Formula, System, Method, Bader charge on Al in the ground state [e], "net Bader charge of the core-ionized aluminum atom, core-hole charge included [e]"
clean α-Al₂O₃(0001) surface, "surface Al atom (bonded to 3 O, and to N of the adsorbate; 0.4 Å above the adsorbate-free surface's top heavy atom) beside intact adsorbed NH, coverage 0.73 per nm²", r²SCAN on r²SCAN+rVV10 geometries, 2.44, 2.85